[vdW-DF-C09] FeRh4Si2 in R-3m, (10-11) face, t_film = 10.4 Å: work function = 4.43 eV
[r2SCAN meta-GGA] CdSnBi2 in I-42d: calculated band gap = 0.00 eV